cubic Al1 Gd3 O1 [Pm-3m] / r2SCAN / 2p orbital population per O atom (occupied states): 4.8 / band center ε_2p − EF of occupied O states: -6.33 eV
cubic Ca1 F6 Ge1 [Fm-3m] / r2SCAN / average volume per atom: 16.5 Å³ per atom